Simulation summary

DFT-r2SCAN run on cubic HfP in Fm-3m finished: magnetic moment per atom = 0.00 μB per atom
DFT-HSE06 run on monoclinic Cu2CdGeTe3Se in Cm finished: calculated E_gap = 0.65 eV
r2SCAN+rVV10 run on K6MgTe4 in P63mc finished: volume = 39.4 Å^3/atom
DFT-r2SCAN run on cubic Rh3SnB in Pm-3m finished: D_calc = 10.47 g/cc, E_coh per atom = 5.55 eV per atom, DOS at EF = 0.30 per eV per atom